| Compound | Space group | System | Method | Volume [Å³ per atom] |
|---|---|---|---|---|
| tetragonal SrPbTi<sub>2</sub>O<sub>6</sub> | P4/mmm, tetragonal | (001) in-plane biaxial strain of +0.75% | revTPSS | 12.4 |